DFT results

crystal; symmetry; system; functional; remark; ionisation energy [eV]
Mn(H2PO4)2·2H2O; P21/c; (100) surface, ending in half a plane of O over H, from the bulk band edges; r²SCAN+U+rVV10; -; 7.14
ZnDyCsSe3; Cmcm, No. 63; (010) facet, terminated by Cs over 2 Se, from the bulk band edges; r²SCAN+rVV10; 4f levels left out; 3.36
ordered GaAs0.875P0.125; F-43m, No. 216; (100) facet, terminated by half a plane of Ga over 4 As, from the bulk band edges; HSE06 hybrid DFT; -; 4.95
beta-dizinc pyrophosphate; C2/m, No. 12; (110) facet, terminated by 2 O over Zn, from the bulk band edges; HSE06 hybrid DFT; -; 8.60